DFT results

crystal	symmetry	case	functional	remark	result
Q³ α-cristobalite SiO₂(101) surface (4.9 SiOH nm⁻²)	-	band of the bend of OH bonded to Si (mixed with the Si-O stretch of OH bonded to Si; 3 modes per cell) at the reacting site after the step O-H* + MoCl5 → O-MoCl4* + HCl, 1.6 nm² surface cell	rev-vdW-DF2	such values missed their lab check in r2SCAN+rVV10; the product may have lower forms	ω_harm (intensity-weighted mean) 857 1/cm
clean Mo(110) surface	-	band of the umbrella of CH3 bonded to three Mo (mixed with the antisymmetric deformation of CH3 bonded to three Mo; one mode per cell) at the reacting site before the step Me* → CH2* + H* (earlier: Me is adsorbed alone), 1.1 nm² surface cell	PBEsol	such values missed their lab check in r2SCAN+rVV10	harmonic frequency 1183 1/cm
wurtzite aluminium nitride	P6₃mc, #186	Si_Al-Si_Al, charge 0, C1 but nearly Cs symmetry, local vibrational mode: the highest of 2, mainly a stretch of N-Si	PBEsol at r2SCAN's lattice	may lie within the host's longitudinal optical band	harmonic vibrational frequency 893 1/cm
(0001) face of beta-Si₃N₄ carrying 6.0 NH₂ sites and 6.0 NH sites per nm²	-	gain peak (mostly the N-H stretch of hydrogen-bonded NH2 bonded to Hf and Si) in the infrared difference spectrum (after less before, reacting groups only, field normal to the surface, 20 cm-1 line width) of the step N-HfCl(NH2)2* + NH3 → N-Hf(NH2)3* + HCl (earlier: HfCl4 binds at N-H and loses Cl as HCl, then NH3 replaces the grafted group's Cl with NH2, releasing HCl (twice)), 1.5 nm² surface cell	r2SCAN+rVV10	such values missed their lab check in r2SCAN+rVV10; the product may have lower forms	harmonic frequency 3370 1/cm
otherwise H-terminated Si(110)	-	band of the Si-C stretch of CH3 bonded to Si (one mode per cell) at the reacting site after the step Ga(CH3)3(g) → Ga(CH3)2* + CH3* (at two bonded surface atoms (bare Si and bare Si)), 1.3 nm² surface cell	r2SCAN+rVV10	the product may have lower forms	harmonic frequency 679 1/cm; harmonic wavenumber ν̃ of the deuterated analogue (D instead of H) 632 1/cm
α-Al₂O₃(0001) (hydroxylated, bridging OH: 15.3 nm⁻²)	-	band of the Al-O stretch of OH bonded to two Al (mixed with the bend of OH bonded to two Al; 2 modes per cell) at the reacting site after the step Ru(dmbd)(CO)3 → Ru(dmbd)(CO)2* + CO (dmbd = 2,3-dimethylbutadiene), 1.4 nm² surface cell	PBEsol	such values missed their lab check in r2SCAN+rVV10; the product may have lower forms; less sure, as it couples to atoms that were held	ω_harm (intensity-weighted mean) 638 1/cm
B4 zinc monoxide	-	Na_Zn-Ga_Zn, charge 0, C1 symmetry, further mode above the host's phonon bands: the highest of 2 calculated, largest on an O with 1 Ga and 3 Zn as neighbours	r2SCAN	the defect has a further local mode, which wasn't calculated	harmonic vibrational frequency 615 1/cm
diamond-cubic germanium	Fd3̄m, #227	Hᵢ-C_Ge, at the measured lattice, charge 0, C3v symmetry, local vibrational mode: the 2nd highest of 4, a bend or wag of H across its bond to C, 2-fold degenerate	RPBE	-	vibrational wavenumber in the harmonic approximation using a cell with 64 sites and a single k point 897 1/cm
amorphous InGaZnO4 with 6.9 OH per nm²	-	band of the Zn-O stretch of O bonded to Ga, In and Zn (mixed with the In-O stretch of O bonded to Ga, In and Zn; skeletal bend at Ga bonded to five O; one mode per cell) at the reacting site after the step O-H* + ZnEt2 → O-ZnEt* + C2H6, 1.2 nm² cell	PBEsol	such values missed their lab check in r2SCAN+rVV10; one small patch, and a learned potential made the glass; the product may have lower forms	harmonic frequency 677 1/cm
hydroxylated monoclinic HfO2(-111), with 2.3 terminal OH and 2.3 bridging OH per nm²	-	band of the skeletal bend at C bonded to C and two O (mixed with the skeletal bend at C bonded to C and three F; one mode per cell) at the reacting site after the step OH* + CF3COOH → O2CCF3* + H2O, 1.3 nm² cell	PBEsol	such values missed their lab check in r2SCAN+rVV10; the product may have lower forms	harmonic frequency 775 1/cm
wurtzite GaN	P63mc	Be on Ga's site, charge -1, C3v symmetry, local vibrational mode: the highest of 2, 2-fold degenerate, in a phonon gap	PBEsol at r2SCAN's lattice	its lab check passed, but had no case like this	harmonic vibrational frequency 460 1/cm
bare Ir(111)	-	band of the symmetric C-H stretch of CH3 bonded to N (5 modes per cell) at the reacting site after the step Ti(NMe2)4 → Ti(NMe2)3* + NMe2*, 1.0 nm² cell	rev-vdW-DF2	such values missed their lab check in r2SCAN+rVV10; the product may have lower forms	ω_harm (intensity-weighted mean) 2843 1/cm
clean Cu₂O(111) slab	-	band of the Hf-Cl stretch of Cl bonded to Hf (mixed with the Cu-O stretch of O bonded to three Cu and Hf; one mode per cell) at the reacting site after the step HfCl4 → HfCl3* + Cl*, 1.2 nm² surface cell	rev-vdW-DF2	such values missed their lab check in r2SCAN+rVV10; another termination may be more stable; the product may have lower forms; less sure, as it couples to atoms that were held	harmonic frequency 363 1/cm
bare Ru(0001)	-	band of the symmetric Ru-B stretch of B bonded to three Ru (one mode per cell) at the reacting site after the step BH3 → BH2* + H*, 1.0 nm² cell	rev-vdW-DF2	such values missed their lab check in r2SCAN+rVV10; the product may have lower forms	harmonic frequency 533 1/cm
C-type yttrium sesquioxide	-	Si_Y-Ge_Y, charge +2, C1 symmetry, local vibrational mode: the 2nd highest of 4 found about its light atoms	r2SCAN	its lab check passed, but had no case like this	harmonic vibrational frequency 775 1/cm; harmonic vibrational frequency with silicon-30 substituted for the defect's silicon-28 atom 764 1/cm
beta-gallium sesquioxide	-	Si_Ga-Al_Ga, charge +1, at a 6-fold site of Ga and a 4-fold site of Ga, Cs symmetry, local vibrational mode: the 2nd highest of 4	HSE06 at r2SCAN's lattice	its lab check passed, but had no case like this	harmonic vibrational frequency 890 1/cm
zircon-type hafnium(IV) silicate	-	P_Si-F_O, charge -4, C1 symmetry, local vibrational mode: the 3rd highest of 3, mostly of atoms other than the defect's P and F, in a phonon gap	RPBE at r2SCAN's lattice	its lab check passed, but had no case like this; may lie within the host's longitudinal optical band	harmonic vibrational frequency 686 1/cm
clean Pt(111) surface	-	band of the antisymmetric Ru-O stretch of O bonded to Pt and Ru (one mode per cell) at the reacting site after the step RuO4 → RuO3* + O*, 1.1 nm² surface cell	r2SCAN+rVV10	such values missed their lab check in r2SCAN+rVV10; the product may have lower forms	harmonic frequency 715 1/cm
zinc-blende GaAs	F-43m	Cu on Ga's site next to Si on Ga's site, charge -1, Cs symmetry, local vibrational mode: the highest of 3	r2SCAN	-	harmonic vibrational frequency 382 1/cm; vibrational wavenumber in the harmonic approximation using a cell with 64 sites and a single k point 379 1/cm; harmonic vibrational frequency with silicon-30 substituted for the defect's silicon-28 atom 372 1/cm
HfZrO4	Pc	Al on Zr's site next to C on O's site, polar orthorhombic phase, Hf and Zr in alternate (001) planes, charge +3, at a 3-fold site of O, C1 symmetry, local vibrational mode: the 2nd highest of 3, an asymmetric O-C-O stretch	HSE06 at r2SCAN's lattice	its lab check passed, but had no case like this	harmonic vibrational frequency 1332 1/cm
zinc-blende AlAs	F-43m	Si on Al's site next to Si on Al's site, charge 0, Cs symmetry, local vibrational mode: the highest of 6 found about its light atoms	PBEsol at r2SCAN's lattice	the defect has a further local mode, which wasn't calculated; may lie within the host's longitudinal optical band	vibrational wavenumber in the harmonic approximation using a cell with 64 sites and a single k point 401 1/cm
ZrSiO4	I41/amd	P on Si's site next to interstitial H, charge 0, Cs symmetry, local vibrational mode: the highest of 5, mainly a stretch of P-H	r2SCAN	rough, as the stretch pulls hard on its neighbours	harmonic vibrational frequency 2597 1/cm; harmonic vibrational frequency of the deuterated defect (H → D) 1859 1/cm